Within HSE06 hybrid DFT, the (10-10) surface of HfTa2Nb2 [R-3m] (10.9 Å film) is found to have an electronic density of states near the Fermi level (within about 0.2 eV) of 0.878 states/eV per atom. Within RS-DDH, a neutral Pd-on-In antisite defect in InPd$_{2}$SbTi$_{2}$ [#43] (periodic cell with 24 atoms) (remark: doubtful: the moment doesn't fit the electron count, so bands are partly filled on this k-mesh) is found to have a calculated electronic gap between occupied and empty levels of 0.000 eV, a cell spin magnetic moment of 2 Bohr magnetons and a highest spin magnetic moment among all atomic sites of 0.530 Bohr magnetons. A neutral missing Ag atom (site 1 of 2) in Ag$_{3}$BiSe$_{4}$ [#31] (32-atom host supercell, chemical potentials taken from the elemental phases) was studied in HSE06 hybrid DFT (remark: doubtful: it includes the strain energy of another functional's geometry), where its energy of formation equals 1.23 eV. Within HSE06 hybrid DFT, Sb on the Ge site in GeMgO$_{6}$Sc$_{2}$ [#146] (doped with 14.3% antimony) is found to have a cell length a of 5.194 Å, a lattice parameter c of 13.81 Å, an average distance from the dopant site to its 6 nearest neighbors of 2.099 Å and a change in average atomic volume of 1.733 %. Within DFT (PBEsol), a neutral Sb-on-As antisite defect (site 3 of 7) in AlAs$_{7}$Ga$_{7}$Sb [#160] (48-atom host supercell, chemical potentials taken from the elemental phases) is found to have an energy of formation of 0.75 eV. Within HSEsol, the Co$_{2}$SnZr$_{2}$(100) surface [#127] (7.1 Å thick layer) is found to have a calculated band gap of 0.00 eV. Within r2SCAN meta-GGA, the Al$_{2}$As$_{3}$Ga(100) surface [#31] (8.0 Å thick layer) is found to have a conduction band minimum below the vacuum level of 4.06 eV. Within r²SCAN+SOC, the GaLaRh(11$\bar{2}$0) surface [#194] (6.5 Å thick layer) (remark: doubtful: it includes the strain energy of another functional's geometry) is found to have a γ$_{surf}$ of 1.30 J/m^2. Within HSE06 hybrid DFT, Ta on the vanadium site in CrV$_{3}$Zr$_{2}$ [#166] (site fraction 1/12) is found to have a substitution energy E$_{sub}$ of 0.13 eV. RbI2 [I4/mmm] was studied in HSE06 hybrid DFT, where its mean atomic volume equals 54.7 Å3/atom. Within DFT (PBEsol), BiO$_{4}$Ti [#63] is found to have a ΔH$_{f}$ of -2.00 eV atom⁻¹. Within HSE06 hybrid DFT, a neutral missing Ru atom in MoRuTi$_{2}$ [#123] (periodic cell with 32 atoms) is found to have an electronic density of states near the Fermi level (within about 0.4 eV) of 0.761 states/eV per atom. The (110) surface of Hf2ZnSi [P21/m] (8.9 Å film) was studied in r²SCAN+SOC, where its calculated band gap equals 0.00 eV. The (001) surface of CsTeSe3 [P21/c] (6.5 Å film) was studied in HISS, where its conduction band minimum below the vacuum level equals 3.17 eV. Within vdW-DF-cx, a neutral missing Se atom (site 1 of 4) in Pt$_{2}$S$_{2}$Se$_{4}$Ta [#156] (36-atom host supercell, chemical potentials taken from the elemental phases) (remark: doubtful: it includes the strain energy of another functional's geometry) is found to have an energy of formation of 2.05 eV. P substituting for Te in La3Te2S [P-3m1] (1 in 8) was studied in r2SCAN meta-GGA, where its substitution energy E$_{sub}$ equals -0.26 eV. Within r²SCAN+SOC, the NbSc$_{2}$Zn(110) surface [#123] (8.7 Å thick layer) is found to have a workfunction of 3.83 eV. Within r2SCAN meta-GGA, a neutral Al-on-Ni antisite in Ti2PtNiCu2Al2 [P-4m2] (32-atom cell, from the pure elements) is found to have an energy of formation of 1.23 eV. the Ir$_{5}$ScTi$_{4}$(101) surface [#123] (8.7 Å thick layer) was studied in HSE06 hybrid DFT (remark: doubtful: it includes the strain energy of another functional's geometry), where its γ$_{surf}$ equals 2.58 J/m^2. A neutral missing La atom (next to 2 P, 1 Sn and 3 Te) in La$_{4}$PSnTe$_{2}$ [#10] (32-atom host supercell, chemical potentials taken from the elemental phases) was studied in DFT (PBEsol), where its energy of formation equals 3.91 eV. I on the Cl site in Cl$_{6}$K$_{4}$Mn [#229] (site fraction 1/18) was studied in DFT (PBEsol), where its substitution energy E$_{sub}$ equals 0.83 eV. Within MS0, the Ga$_{3}$RhSc$_{4}$(110) surface [#123] (11.6 Å thick layer) (remark: doubtful: it includes the strain energy of another functional's geometry) is found to have a γ$_{surf}$ of 1.37 J/m^2. Hg8SeTe7 [P-42m] was studied in DFT (PBEsol), where its ΔH$_{f}$ equals -0.15 eV atom⁻¹. Within vdW-DF-cx, Ga on the Al site in AlRhRuTi [#216] (site fraction 1/8) is found to have an electronic density of states near the Fermi level (within about 0.4 eV) of 0.160 states/eV per atom. Within DFT (PBEsol), a neutral Hf-on-Ta antisite (site 5 of 5) in HfTa7C8 [P2/m] (32-atom cell) is found to have an electronic density of states near the Fermi level (within about 0.4 eV) of 0.290 states/eV per atom. MoPd5 [Cmmm] was studied in DFT-LDA, where its calculated band gap equals 0.00 eV. A neutral native O interstitial in FNiO$_{2}$ [#20] (periodic cell with 32 atoms) was studied in optPBE-vdW, where its electronic density of states near the Fermi level (within about 0.4 eV) equals 0.365 states/eV per atom, its spin polarization near E$_{F}$ equals -2.46 %, its cell spin magnetic moment equals 6.802 Bohr magnetons and its highest spin magnetic moment among all atomic sites equals 1.012 Bohr magnetons. Ga on the Si site (site 3 of 3) in MnPt$_{3}$Si$_{4}$Sr$_{2}$ [#115] (doped with 25% gallium) was studied in r2SCAN meta-GGA, where its electronic density of states near the Fermi level (within about 0.4 eV) equals 0.454 states/eV per atom, its spin polarization near E$_{F}$ equals -2.71 %, its cell spin magnetic moment equals 3.133 Bohr magnetons and its highest spin magnetic moment among all atomic sites equals 3.619 Bohr magnetons. Within MS-B86bl, the AgAl$_{3}$Mn$_{2}$(101) surface [#123] (10.7 Å thick layer) is found to have a workfunction of 4.11 eV. Within HSE06 hybrid DFT, a neutral missing Au atom in AuCMn$_{2}$ [#194] (32-atom host supercell, chemical potentials taken from the elemental phases) (remark: doubtful: it includes the strain energy of another functional's geometry) is found to have an energy of formation of 1.16 eV. Within r²SCAN+D3(BJ), As substituting for S (site 6 of 8) in HfTi2SnS8 [P3m1] (1 in 24) (remark: doubtful) is found to have a substitution energy E$_{sub}$ of 2.33 eV. In on the Tc site in O$_{3}$SrTc [#12] (site fraction 1/6) was studied in DFT (PBEsol), where its calculated largest E$_{g}$ near the Fermi energy equals 0.272 eV and its calculated electronic gap between occupied and empty levels equals 0.272 eV.